{"compound": "C1 Si1", "space_group": "P6₃/mmc", "method": "SevenNet-l3i5 (machine-learned potential)", "structural energy difference relative to the R3m form [meV atom⁻¹]": 875.3}